Computed values

r²SCAN predicts that the Cd_Ag defect in B11 TiAg (P4/nmm) (1 in 16) has an electronic density of states near the Fermi level (within about 0.4 eV) of 0.548 states/eV per atom.
r²SCAN-L predicts that the (11-20) ordered Ga0.4Al0.6P surface (R3m) (7.7 Å film) has an ionization potential (IP) of 5.72 eV.